ωB97M-V/SMD//B3LYP-D4 run on B–O bond cleavage in B(OH)2-OB(OH)2 (a cluster model of B2O3) by F⁻ in aqueous solution, 3 further explicit waters, etchant at 1 mol/L, associative path (remark: this method missed its lab check; the change with temperature is unreliable) finished: Gibbs energy barrier at 80 °C (largest rise from the reactants or any minimum reached first) = 78.7 kJ/mol, log10 of the Eyring rate per bond in s⁻¹ (80 °C, 1 mol/L of etchant) = 1.2
r2SCAN+rVV10 run on Cl/Si(110), reaction GeH2(g) + Cl* → GeH2Cl* (insertion in a surface bond) at a surface Si atom, 1.25 nm² cell (remark: includes the strain of a crowded layer) finished: Ge-Si distance at the transition state (a bond that the reaction forms) = 2.41 Å, Ge-Cl distance at the transition state (a bond that the reaction forms) = 2.69 Å, Si-Cl distance at the transition state (a bond that the reaction breaks) = 2.39 Å, lower bound on the transition state's imaginary frequency = 48 cm-1